Computed values

We ran SOGGA on ordered Ba0.5Ca0.5F(10-10) (space group R-3m, rhombohedral) (3.8 Å film) and found that its E_vac − EF is 2.5 eV.

When CaTl3(311) (space group Pm-3m, cubic) (5.7 Å film) is calculated with DFT-PBEsol, the E_vac − EF is 3.4 eV.